DFT results

2×1-reconstructed (100) face of silicon with one hydrogen atom chemisorbed on every dimer atom, band of the rock of CH3 bonded to O (4 modes per cell) at the reacting site after the step Si-H* + SiPh(OMe)3 → Si-SiPh(OMe)2* + MeOH, 1.2 nm² cell | r²SCAN+rVV10 (remark: the product may have lower forms) | harmonic vibrational frequency of the band's lowest mode: 1168 cm^-1 | upper end of the band's harmonic frequency range: 1197 cm^-1
bare (0001)-oriented Ru, band of the bend of CH bonded to two C and N (mixed with the rock of CH3 bonded to C; the lower in wavenumber of 2 such; 2 modes per cell) at the reacting site after the step SiH3(NiPr2) → SiH3* + NiPr2*, 1.0 nm² cell | r²SCAN+rVV10 (remark: such values missed their lab check in r2SCAN+rVV10; the product may have lower forms) | harmonic vibrational frequency of the band's lowest mode: 1249 cm^-1 | upper end of the band's harmonic frequency range: 1255 cm^-1
bare (110)-oriented Cu, band of the antisymmetric C-H stretch of CH3 bonded to N (4 modes per cell) at the reacting site after the step SiMe3(NMe2) → SiMe3* + NMe2*, 1.1 nm² cell | r²SCAN+rVV10 (remark: such values missed their lab check in r2SCAN+rVV10; the product may have lower forms) | harmonic vibrational frequency of the band's lowest mode: 2990 cm^-1 | upper end of the band's harmonic frequency range: 3007 cm^-1
amorphous SiO₂ with 4.1 OH/nm², band of the umbrella of CH3 bonded to O (3 modes per cell) at the reacting site before the step O-H* + O-Hf(OMe)3* → (O)2Hf(OMe)2* + MeOH (earlier: Hf(OMe)4 monomer binds at O-H and loses OMe as MeOH), 1.5 nm² cell | r²SCAN+rVV10 (remark: such values missed their lab check in r2SCAN+rVV10; one small patch, and a learned potential made the glass) | harmonic vibrational frequency of the band's lowest mode: 1465 cm^-1 | upper end of the band's harmonic frequency range: 1469 cm^-1
bare (110)-oriented Mo, band of the rock of CH3 bonded to In (2 modes per cell) at the reacting site after the step InMe3 → InMe2* + Me*, 1.1 nm² cell | r²SCAN+rVV10 (remark: such values missed their lab check in r2SCAN+rVV10; the product may have lower forms) | harmonic vibrational frequency of the band's lowest mode: 668 cm^-1 | upper end of the band's harmonic frequency range: 691 cm^-1
H-passivated Si₀.₅Ge₀.₅(100)-2×1 surface with one H atom per dimer atom, band of the bend of GeH bonded to three Si (2 modes per cell) at the reacting site after the step Si-H* + Hf(NEtMe)4 → Si-Hf(NEtMe)3* + HNEtMe, 1.2 nm² cell | r²SCAN+rVV10 (remark: one random arrangement of the alloy; the product may have lower forms) | harmonic vibrational frequency of the band's lowest mode: 570 cm^-1 | upper end of the band's harmonic frequency range: 598 cm^-1
β-Si₃N₄(0001) with NH₂ and NH coverages of 6.0 and 6.0 nm⁻², band of the antisymmetric C-H stretch of CH3 bonded to C (2 modes per cell) at the reacting site after the step N-H* + Ru(EtCp)(dmpd) → N-Ru(EtCp)* + Hdmpd (dmpd = 2,4-dimethylpentadienyl), 1.5 nm² cell | r²SCAN+rVV10 (remark: such values missed their lab check in r2SCAN+rVV10; the product may have lower forms) | harmonic vibrational frequency of the band's lowest mode: 3082 cm^-1 | upper end of the band's harmonic frequency range: 3100 cm^-1 | harmonic vibrational frequency for an electric field normal to the surface: 3099 cm^-1 | IR frequency in the harmonic approximation, with the E-field along the surface: 3083 cm^-1
OH-terminated α-Al₂O₃(0001) with 15.3 bridging OH nm⁻², band of the bend of CH bonded to two C and Ru (mixed with the C-C stretch of CH2 bonded to two C; the 7th highest in wavenumber of 7 such; 3 modes per cell) at the reacting site after the step Ru(chd)(CO)3 → Ru(chd)(CO)2* + CO (chd = 1,3-cyclohexadiene), 1.4 nm² cell | r²SCAN+rVV10 (remark: such values missed their lab check in r2SCAN+rVV10; the product may have lower forms) | harmonic vibrational frequency of the band's lowest mode: 848 cm^-1 | upper end of the band's harmonic frequency range: 864 cm^-1
bare monoclinic HfO2(-111), band of the symmetric C-H stretch of CH3 bonded to N (the lower in wavenumber of 2 such; 2 modes per cell) at the reacting site after the step SiMe2(NMe2)2 → SiMe2(NMe2)* + NMe2*, 1.3 nm² cell | r²SCAN+rVV10 (remark: such values missed their lab check in r2SCAN+rVV10; the product may have lower forms) | harmonic vibrational frequency of the band's lowest mode: 2893 cm^-1 | upper end of the band's harmonic frequency range: 2908 cm^-1 | harmonic vibrational frequency for an electric field normal to the surface: 2906 cm^-1 | IR frequency in the harmonic approximation, with the E-field along the surface: 2901 cm^-1
amorphous InGaZnO₄ with 6.9 OH/nm², band of the rock of CH3 bonded to C (the 2nd highest in wavenumber of 3 such; 2 modes per cell) at the reacting site before the step O-SiH2(NHtBu)* + H2O → O-SiH2(OH)* + tBuNH2 (earlier: SiH2(NHtBu)2 binds at O-H and loses NHtBu as tBuNH2), 1.2 nm² cell | r²SCAN+rVV10 (remark: such values missed their lab check in r2SCAN+rVV10; one small patch, and a learned potential made the glass) | harmonic vibrational frequency of the band's lowest mode: 1047 cm^-1 | upper end of the band's harmonic frequency range: 1059 cm^-1